{"compound": "Rb₂TeS₂", "space_group": "Cmc2₁", "method": "DFT-r2SCAN", "maximum distance from Rb to its first-shell neighbors [Å]": 3.979}
{"compound": "CsRb₂NbSe₃Te", "space_group": "Cm", "system": "+1% [010] uniaxial strain", "method": "DFT-HSE06", "maximum distance from Rb to its first-shell neighbors [Å]": 3.784}
{"compound": "Rb₂H₂Te", "space_group": "C2/c", "system": "(100) in-plane biaxial strain of +0.8%", "method": "DFT-r2SCAN", "maximum distance from Rb to its first-shell neighbors [Å]": 4.403}
{"compound": "RbAg2AuS2", "space_group": "C2/m", "system": "+0.8% biaxial strain in the (010) plane", "method": "DFT-r2SCAN", "maximum distance from Rb to its first-shell neighbors [Å]": 4.192}
{"compound": "Rb₂NaInI₄", "space_group": "P2/m", "system": "(100) in-plane biaxial strain of -1.5%", "method": "DFT-r2SCAN", "maximum distance from Rb to its first-shell neighbors [Å]": 3.717, "relative change in the (100) interplanar spacing [%]": 1.786}
{"compound": "RbCa₂Cl₅", "space_group": "Immm", "system": "at 1.5 GPa", "method": "DFT-r2SCAN", "maximum distance from Rb to its first-shell neighbors [Å]": 3.472, "dilatation ΔV/V [%]": -4.667}